Computed values

r2SCAN meta-GGA gives an additional O atom in a-Ru46W28N26 (one cell, ground-state site, nearby W at 1.95, 2.11 and 2.15 Å) (remark: a most stable site has a host atom moved to another place, and a lower one may have been missed; a learned potential made the glass) a Bader effective charge of O of -1.16 e, an approximate V̄_O per atom of 0.9 Å^3 and a maximum host-atom displacement d_max (found for nitrogen) of 3.49 Å.